{"compound": "Mg3RuPd2Pb3", "space_group": "P-62m", "method": "TM", "DOS within ~0.2 eV of EF [states/eV per atom]": 0.502}
{"compound": "Ni2BrCl3", "space_group": "P-1", "system": "P-1 chemical order, 43% hetero-pairs", "method": "SevenNet-0 (machine-learned potential)", "remark": "doubtful: it includes the strain energy of another functional's geometry", "ΔEf [eV per atom]": -0.46}